DFT results

With r2SCAN+rVV10, we obtain for the reaction O-H* + MoO2Cl2 → O-MoO2Cl* + HCl at a full inhibitor layer of trimethoxy(propyl)silane (bound by Si(nPr)(OMe)3 + H* → SiC5H13O2* + CH4O; 0.7 per nm²) on methylated amorphous SiO2 (a model of SiOCH), with 2.8 Si-CH3 and 1.4 OH per nm² (1.45 nm² cell) (remark: not checked against measurements; one patch of a glass that a learned potential made; the slab may have a lower form) a TS energy relative to separated reactants of 0.60 eV, a transition-state energy relative to the adsorbed state of 1.18 eV, an adsorbed-product state energy with respect to the isolated reactants of 0.00 eV and a ΔE_rxn (separated reactants → separated products) of 0.37 eV.
Calculations on a C_i center in cubic Dy2O3 with DD-RSH-CAM (remark: a lower state may be missing; the host's gap may be too wide; this method missed its lab check; 4f levels left out) yield an ε(4+/2+) − E_v of 3.46 eV, an E_c − ε(4+/2+) of 3.28 eV, an ε(2+/+) − E_v of 4.16 eV, an E_c − ε(2+/+) of 2.57 eV, an ε(-/2-) − E_v of 5.66 eV and an E_c − ε(-/2-) of 1.08 eV.
Calculations on Ni (Fm-3m) (in shear on (110) along [1-10], other stresses relaxed) with DFT-PBEsol yield a frequency of the softest non-translational phonon mode in a small supercell under 17.5% shear strain (negative values denote imaginary modes) of 1.91 THz.
With ωB97X-D3(BJ), we obtain for the bimolecular oxidative-addition reaction between Pt(CH2CHCH2)2(g) and Si2H6(g) producing Pt(CH2CHCH2)2(SiH3)2(g) an atomic charge of Pt in the first reactant from Hirshfeld population analysis of 0.27 e, a reactive silicon–silicon bond length in the second reactant of 2.33 Å, a MBO of the reacting Si–Si bond in reactant 2 of 0.95 and a Si Hirshfeld charge (reaction site, second reactant) of 0.2 e.